Computed values

Compound	Space group	Method	Elastic constant C33 [GPa]	Elastic constant C44 [GPa]	Poisson's ratio (Hill average)
trigonal TaWCSe2	P3m1	rVV10	76.23	20.47	0.256